First-principles data

r²SCAN gives Ir₃Th₇ (P6₃mc, #186) a B0 of 80 GPa.

HSE06 gives AgRbO₂ (Cmcm, #63) a calculated direct gap Eg^dir of 3.15 eV.

r²SCAN predicts that (C₆H₂O₂Cl₂)(Br₂) (P-1, #2) has a net magnetization of 0.00 Bohr magnetons per atom.

r²SCAN+rVV10 gives HgBiO₂I (Cmcm, #63) a calculated energy gap of 1.14 eV.

GW (G0W0@r²SCAN) predicts that Sr₃PCl₃ (Pm-3m, #221) has a calculated energy gap of 3.44 eV.

r²SCAN gives NaGeB3 (Cmcm) an ion-clamped dielectric constant (r²SCAN) of 8.64.

r²SCAN predicts that Ra2AcNbO6 (C2/m) has a volume per atom of 17.4 Å³/atom.

r²SCANh predicts that Lu₃SbO₇ (Cmcm, #63) has a calculated direct gap Eg^dir of 4.79 eV, a crystal density of 9.12 g/cm^3 and an E_compound − E_competing phases of -30 meV per atom.

r²SCAN gives V₄PdS₈ (I-4m2, #119) an enthalpy of formation of -0.97 eV per atom.

GGA-PBE predicts that La3Cr4O12 (Pmmm) has a crystal density of 6.04 g/cm^3, an E_compound − E_competing phases of 63 meV per atom, an atomization energy per atom of 6.06 eV per atom and a density of states at the Fermi energy of 0.46 per eV per atom.

r²SCAN predicts that Mn2CoH7 (Imm2) has a net magnetization of 0.00 Bohr magnetons per atom.

r²SCAN+rVV10 gives Au₃Cs₂P₂H (R-3m, #166) a net magnetization of 0.00 Bohr magnetons per atom.

r²SCAN predicts that MnVO₇As (P1, #1) has a calculated direct gap Eg^dir of 2.01 eV.

GGA-PBE predicts that ZnTi₂O (P6₃/mmc, #194) has a volume per atom of 13.1 Å³/atom.

GGA-PBE gives Ta₂Ho₃B₁₀ (C2/m, #12) a G-modulus of 211 GPa and a modulus of elasticity of 480 GPa.

r²SCAN gives YRb₃F₆ (I4/m, #87) a net magnetization of 0.00 Bohr magnetons per atom.